Computed values

Sr2RuCuO6 [No. 87], (100) slab, 7.9 Å film by hybrid DFT (HSE06) -> maximum atom-resolved spin moment 0.729 μB
Rb2ReCl6 [No. 225], (111) slab, 17.2 Å film by DFT-PBEsol (remark: not the ground state) -> maximum atom-resolved spin moment 1.915 μB
LiAg3Ru2O6 [No. 12] by HSE12 -> maximum atom-resolved spin moment 1.396 μB
Hf4VN4 [No. 87], (100) slab, 3.4 Å film by DFT-PBEsol (remark: doubtful) -> maximum atom-resolved spin moment 1.676 μB
NaFeO6I [P312], (11-20) surface, 5.0 Å film by r²SCAN+rVV10 -> maximum atom-resolved spin moment 2.819 μB
VSe2 [No. 63] by r²SCAN+D3(BJ) -> maximum atom-resolved spin moment 1.102 μB
zircon-type TmVO4 by PBEsol+SOC -> maximum atom-resolved spin moment 1.682 μB, maximum absolute local orbital moment 2.835 μB
CoCuF6 [C2/m] by vdW-DF-cx (remark: doubtful) -> maximum atom-resolved spin moment 2.686 μB
Zr3VS8 [No. 166], free-standing 2D crystal, 1 layer by HSEsol -> maximum atom-resolved spin moment 1.053 μB
Rb4IrO4 [No. 87], (100) slab, 16.3 Å film by HLE16 (remark: not the ground state) -> maximum atom-resolved spin moment 1.600 μB
CsNiC2N2Cl [No. 139], gold atom occupying a nickel lattice site (Au_{Ni}) (next to 4 C), 1 in 4 by DFT-PBEsol -> maximum atom-resolved spin moment 1.236 μB
CsAgTeS3 [No. 14], cadmium atom occupying a silver lattice site (Cd_{Ag}), 1 in 4 by DFT-PBEsol -> maximum atom-resolved spin moment 0.068 μB
Cr2NbMoN4 [No. 156], neutral vacant chromium site (Va_{Cr}) (site 2 of 2), 32-atom cell by hybrid DFT (HSE06) (remark: doubtful) -> maximum atom-resolved spin moment 2.786 μB
BaNiO3 [No. 186], phosphorus atom occupying a nickel lattice site (P_{Ni}), 16.7% P by PBEsol+U (remark: doubtful: the cell may not be fully relaxed) -> maximum atom-resolved spin moment 0.874 μB
Mn2CoAl [No. 216] by DFT (r2SCAN) -> maximum atom-resolved spin moment 3.664 μB
K2PbO2 [No. 2], fluorine atom occupying an oxygen lattice site (F_{O}) (site 1 of 4), 1 in 16 by r²SCAN+rVV10 (remark: doubtful: the result may have an error that comes from the set-up or the analysis) -> maximum atom-resolved spin moment 0.076 μB